Calculated properties

- gas-phase abstraction Ti(N(CH3)2)2Cl2 + CH3 → Ti(N(CH3)2)2Cl + CH3Cl: ωB97M-V//ωB97X-D3(BJ) Eckart tunneling factor at the highest transition state (100 °C) 1.6, Eckart tunneling factor at the highest transition state (200 °C) 1.3, Eckart tunneling factor at the highest transition state (300 °C) 1.2, Eckart tunneling factor at the highest transition state (400 °C) 1.2
- gas-phase reaction GeH4 + PH3 → GeH3PH2 + H2: ωB97M-V//ωB97X-D3(BJ) Eckart tunneling factor at the highest transition state (100 °C) 22, Eckart tunneling factor at the highest transition state (200 °C) 4.1, Eckart tunneling factor at the highest transition state (300 °C) 2.4, Eckart tunneling factor at the highest transition state (400 °C) 1.8